Crystal & Case & Functional & Remark & Ground-state Bader charge of Ta [e] & Final-state Bader charge of Ta, including the core-hole charge [e] \\
\hline
clean, distorted cubic TaN(100) surface & surface Ta atom (bonded to 5 N, and to C of the adsorbate; 0.6 Å below the adsorbate-free surface's top heavy atom) beside intact adsorbed CF3COOH, surface concentration Γ = 0.65 nm⁻² & r2SCAN on r2SCAN+rVV10 geometries & the thin slab distorts; the surface is metastable, as it has a lower form & 1.83 & 1.32 \\